First-principles data

Calculations on the $\mathrm{Ca_{Al}}$–$\mathrm{Ca_{Al}}$ complex in wurtzite AlN (P6$_{3}$mc, hexagonal) (charge +1, spin 3/2, about C1 symmetry, nucleus: Ca with 5 N at 2.17 to 2.89 Å, part of the defect, 2.22 Å from the atom with the most spin) with PBEsol on HSE06 geometries (remark: the ground state is unsure) yield a quadrupole coupling eQVzz/h of ⁴³Ca of -2.37 MHz and a net spin on the atom (in its Voronoi cell) of 0.079 electrons.
Calculations on the $\mathrm{Ge_{Ga}}$–$\mathrm{Ca_{Ga}}$ complex in monoclinic Ga$_{2}$O$_{3}$ (charge +1, spin 1/2, on the Ga site with 4 O at a mean 1.84 Å and the Ga site with 6 O at a mean 2.00 Å, about C1 symmetry, nucleus: Ca with 6 O at 2.18 to 2.31 Å, part of the defect, 2.31 Å from the atom with the most spin) with DD-PBE0 on HSE06 geometries yield a quadrupole coupling eQVzz/h of ⁴³Ca of -3.46 MHz and a net spin on the atom (in its Voronoi cell) of -0.001 electrons.